First-principles data

- Pd4Ag2ZnHg intermetallic (space group P4/mmm), m/n superlattice, m = 1, n = 1: hybrid DFT (HSE06) (remark: doubtful: it relaxed to a cell whose proportions differ from the given one's by over 8%) electronic DOS in a window of about ±0.4 eV centered on the Fermi energy 0.213 states/eV per atom
- NbSeS (space group P3m1), 3 + 3 superlattice: rev-vdW-DF2 electronic DOS in a window of about ±0.4 eV centered on the Fermi energy 0.538 states/eV per atom
- ScInTe2 (scandium indium telluride) (space group R3m): hybrid DFT (HSE06) electronic DOS in a window of about ±0.4 eV centered on the Fermi energy 0.167 states/eV per atom
- Mg2RuAg (space group P4/mmm): HSE12s electronic DOS in a window of about ±0.4 eV centered on the Fermi energy 0.345 states/eV per atom, Voigt–Reuss–Hill shear modulus 56.32 GPa, Hill Young's modulus EH 142.3 GPa, elastic stiffness coefficient c11 169.9 GPa, elastic stiffness coefficient c12 59.22 GPa, elastic stiffness coefficient c13 73.96 GPa
- Zr2PdAuGa2 intermetallic (space group P-6m2), m/n superlattice, m = 1, n = 1: hybrid DFT (HSE06) electronic DOS in a window of about ±0.4 eV centered on the Fermi energy 0.529 states/eV per atom, Voigt–Reuss–Hill shear modulus 59.14 GPa, Hill Young's modulus EH 154.8 GPa, max. Γ phonon freq. (computed cell) 248.7 cm-1, Poisson's ratio (Voigt–Reuss–Hill average) 0.309, vL (polycrystal) 4.663 km s⁻¹
- Ba2AgIrS4 (barium silver iridium sulfide) (space group Amm2), m/n superlattice, m = 2, n = 2: DFT (LDA) electronic DOS in a window of about ±0.4 eV centered on the Fermi energy 0.500 states/eV per atom
- TaMoC2 (space group P-6m2), 2 + 2 superlattice: DFT (r2SCAN) electronic DOS in a window of about ±0.4 eV centered on the Fermi energy 0.460 states/eV per atom
- HfAuGeSi (space group P4/nmm): DFT (LDA) electronic DOS in a window of about ±0.4 eV centered on the Fermi energy 0.418 states/eV per atom
- TaRu2In (space group Fm-3m): vdW-DF-cx electronic DOS in a window of about ±0.4 eV centered on the Fermi energy 0.282 states/eV per atom
- Nb6GeSb (space group Pm-3), 1 + 1 superlattice: DFT (PBEsol) electronic DOS in a window of about ±0.4 eV centered on the Fermi energy 1.003 states/eV per atom, Voigt–Reuss–Hill shear modulus 70.48 GPa, Hill Young's modulus EH 187.8 GPa, max. Γ phonon freq. (computed cell) 217.2 cm-1, Poisson's ratio (Voigt–Reuss–Hill average) 0.333, vL (polycrystal) 5.586 km s⁻¹
- SmCoGe (samarium cobalt germanide) (space group P4/nmm): DFT (LDA) electronic DOS in a window of about ±0.4 eV centered on the Fermi energy 3.340 states/eV per atom, spin polarization P close to the Fermi level 78.16 %, largest single-site spin moment (m_max) 5.583 Bohr magnetons
- ordered Ta0.5Nb0.5S2 (space group P-6m2), m/n superlattice, m = 3, n = 3: rVV10 electronic DOS in a window of about ±0.4 eV centered on the Fermi energy 0.695 states/eV per atom
- VMoNi4 intermetallic (space group Pmmn), m/n superlattice, m = 2, n = 2: r2SCAN+rVV10 electronic DOS in a window of about ±0.4 eV centered on the Fermi energy 0.732 states/eV per atom
- SrPd2GaSi (strontium palladium gallium silicide) (space group P4/nmm): WC electronic DOS in a window of about ±0.4 eV centered on the Fermi energy 0.566 states/eV per atom
- Hf4Ir3Rh3 intermetallic (space group Cmmm), m/n superlattice, m = 1, n = 1: TM electronic DOS in a window of about ±0.4 eV centered on the Fermi energy 0.697 states/eV per atom
- Pb3SnO (lead tin oxide) (space group Pm-3m): DFT (r2SCAN) electronic DOS in a window of about ±0.4 eV centered on the Fermi energy 0.288 states/eV per atom